According to DFT (r2SCAN), Zr3O (P321) has a magnetic moment of 0.00 Bohr magnetons per atom.
According to DFT (r2SCAN), the (0001) surface of Be2GeO4 (R-3) has an E$_{surf}$ of 1.41 J m⁻².
According to DFT (r2SCAN), Hf6Pb4B3 (R-3m) has a G of 67 GPa and a modulus of elasticity of 166 GPa.
At the DFT (r2SCAN) level, AlGa$_{2}$Zr (P-3m1, #164) shows a magnetic moment of 0.00 Bohr magnetons per atom.
At the DFT (r2SCAN) level, the (100) surface of YCu16Zn7AlSi7Te32 (Cm) (remark: may be polar) shows an E$_{surf}$ of 0.43 J m⁻².
At the DFT (r2SCAN) level, YScMg14 (Cm) shows a compression modulus of 40 GPa.
At the DFT (r2SCAN) level, Zn19Zr19NbN40 (Cm) shows a G of 83 GPa and a modulus of elasticity of 216 GPa.
At the r²SCAN+rVV10 level, CsLiSe$_{3}$U (Cmcm, #63) shows a surface area fraction of the dominant form on the equilibrium crystal shape of 37 % and an equilibrium crystal shape (ECS) elongation of 1.19.
According to DFT (r2SCAN), Re4TcC3 (P-6m2) has a magnetic moment of 0.00 Bohr magnetons per atom.
According to r²SCAN+rVV10, Be$_{3}$OSi (C2/c, #15) has a compression modulus of 97 GPa.
According to r²SCAN+rVV10, CdHgSeTe (R3m, #160) has a V/N of 31.6 Å³ per atom.
According to DFT (r2SCAN), Ga$_{2}$IrLi (Fm-3m, #225) has a compression modulus of 142 GPa.
According to DFT (r2SCAN), Nb$_{2}$O$_{8}$W (Pmmn, #59) has a V/N of 14.0 Å³ per atom.
At the hybrid DFT (HSE06) level, Cl$_{2}$HfN$_{2}$Zr (R3m, #160) shows a calculated minimum vertical gap between the valence and conduction bands of 3.34 eV.
At the DFT (r2SCAN) level, In$_{2}$Ni$_{3}$Sr (P6/mmm, #191) shows a ΔE$_{f}$ of -0.20 eV per atom.
At the DFT (r2SCAN) level, CsGa$_{2}$S$_{4}$Tl (C2/c, #15) shows a V/N of 27.6 Å³ per atom.